Computed values

According to LDA, L10 MnGa (space group P4/mmm) (biaxial ε_∥ = +1%, (001) plane) has a computed band gap of 0.00 eV.

At the RPBE level, CoNiGeSi (space group Pm) (-2.4% axial strain along [100] at fixed cross-section) shows a computed band gap of 0.00 eV.

At the HSE06@PBE level, GaAl2P3 (space group P3m1) shows a computed band gap of 2.30 eV.

According to r²SCAN, B31 RhGe has a computed band gap of 0.00 eV. In the lab, it shows a band gap of 0 eV (B31 (MnP type), a metal, no gap).

At the PW91 level, CaSc2HfO6 (space group P4/mmm) shows a computed band gap of 1.70 eV.

According to GW (G0W0 from PBE), HfSiO4 (space group I-4m2) (biaxial ε_∥ = -0.75%, (001) plane) has a computed band gap of 6.20 eV. Experimentally, unstrained HfSiO4 (amorphous) has a band gap of 6.0 eV.

At the WC level, a sheet of TiPtSe2Te2 (+4% uniaxial strain along a shortest lattice vector) shows a computed band gap of 0.00 eV.

According to WC, ordered Mg0.125Zn0.875O (space group Pm) (under uniaxial strain of -1% in the [001] direction) has a computed band gap of 1.07 eV.